Calculated properties

Within r²SCAN, Y4MnGe8 (Pmm2) is found to have a V_zz at the Mn nucleus of -1.33 ×10²¹ V/m², a manganese electric field gradient (EFG) asymmetry parameter of 0.80, an absolute value of the nuclear quadrupole coupling constant of manganese of 10.6 MHz and a highest ν_NQR(Mn) of 2.90 MHz.
MnPa6Cl15 (Fmm2) was studied in r2SCAN+U+rVV10, where its 3p orbital population per Cl atom (occupied states) equals 5.2 and its DOS-weighted average of E − E_VBM over occupied Cl 3p states equals -5.17 eV.